| Compound | Space group | System | Theory | Result |
|---|---|---|---|---|
| Ba₄O(O₂)₃ | No. 12 | - | r²SCAN | compression modulus 72 GPa |
| NbMoC | No. 156 | - | r²SCAN | ρ_calc 8.39 g/cm3; decomposition energy ΔE_d (compound minus competing phases) 94 meV per atom; energy of cohesion 6.92 eV atom⁻¹; N(E_F) 0.38 per eV per atom |
| Na8GaAl4HSi6BO26F | P1 | - | r²SCAN | compression modulus 58 GPa |
| Cs4NaSnWO3F9 | Pm | (101) surface | r²SCAN | surface energy σ 0.22 J/m2 |